DFT results

Compound & Case & Functional & Result \\
\hline
Σ35 (513)[11-2] symmetric tilt grain boundary in fcc Cu & laterally clamped tension normal to the boundary at 0 K, bicrystal with 40 sites, least width 4.4 Å, boundary spacing 12 Å, 450 eV energy cutoff, clean bicrystal length as gauge length, tension counted positive & r2SCAN & σ_nn(ε = 18%) 17.8 GPa; σ_nn(ε = 21%) 18.7 GPa; σ_nn(ε = 21.75%) 14.2 GPa \\
Σ11 (332)[1-10] symmetric tilt grain boundary in bcc Mo & laterally clamped tension normal to the boundary at 0 K, bicrystal with 38 sites, least width 4.5 Å, boundary spacing 13 Å, 450 eV energy cutoff, clean bicrystal length as gauge length, tension counted positive & RPBE & σ_nn(ε = 0%) -0.7 GPa; σ_nn(ε = 3%) 8.1 GPa; σ_nn(ε = 6%) 15.0 GPa; σ_nn(ε = 9%) 20.3 GPa; σ_nn(ε = 12%) 23.8 GPa; σ_nn(ε = 13.5%) 24.7 GPa \\
perfect crystal of C11b MoSi2 & 0 K tensile loading normal to (101), laterally clamped and unsheared, slip excluded by the minimal cell, tension-positive convention & r2SCAN & σ_nn(ε = 0%) 0.0 GPa; σ_nn(ε = 3%) 12.2 GPa; σ_nn(ε = 6%) 22.2 GPa; σ_nn(ε = 9%) 30.0 GPa; σ_nn(ε = 12%) 35.9 GPa; σ_nn(ε = 15%) 40.0 GPa \\
Σ5 (310)[001] STGB in fcc Ir & laterally clamped tension normal to the boundary at 0 K, bicrystal with 44 sites, least width 3.9 Å, boundary spacing 14 Å, 450 eV energy cutoff, clean bicrystal length as gauge length, tension counted positive & PBEsol & σ_nn(ε = 0%) 0.3 GPa; σ_nn(ε = 3%) 15.8 GPa; σ_nn(ε = 6%) 27.8 GPa; σ_nn(ε = 9%) 36.5 GPa; σ_nn(ε = 9.75%) 38.1 GPa \\